compound  symmetry  system  theory  result
Cs  -  (110)-oriented film, about 8 Å thick, with Ba for the outermost Cs  PBEsol  mean nearest-neighbour distance 4.535 Å; thickness excluding van der Waals radii 4.247 Å; shortest interatomic distance between a substituted site and the remainder of the film 5.113 Å
half-Heusler NiMnSb  No. 216  (110) surface plane, 6.2 Å film  PBEsol  mean nearest-neighbour distance 2.471 Å; z_max − z_min of the slab's atomic positions 4.329 Å; shortest interatomic contact 2.392 Å
rutile TiO2  -  (100) surface plane, 6.9 Å film  r2SCAN  mean nearest-neighbour distance 1.875 Å; z_max − z_min of the slab's atomic positions 6.460 Å; shortest interatomic contact 1.848 Å
LaAl4  No. 139  (100) surface plane, 4.3 Å film  PBE  mean nearest-neighbour distance 2.801 Å; z_max − z_min of the slab's atomic positions 2.416 Å; shortest interatomic contact 2.674 Å
Mn3Sn  No. 194  (0001) surface plane, 6.4 Å film  PBEsol  mean nearest-neighbour distance 2.532 Å; z_max − z_min of the slab's atomic positions 4.735 Å; shortest interatomic contact 2.476 Å
RuNiGeSi  No. 4  (100) surface plane, 14.0 Å film  r2SCAN  mean nearest-neighbour distance 2.389 Å; z_max − z_min of the slab's atomic positions 12.52 Å; shortest interatomic contact 2.357 Å
KSnAs  No. 186  (10-10) surface plane, 14.2 Å film  r2SCAN  mean nearest-neighbour distance 2.892 Å; z_max − z_min of the slab's atomic positions 14.38 Å; shortest interatomic contact 2.635 Å
Ni  No. 225  (110) surface plane, 13.5 Å film  PBEsol  mean nearest-neighbour distance 2.398 Å; z_max − z_min of the slab's atomic positions 12.04 Å; shortest interatomic contact 2.353 Å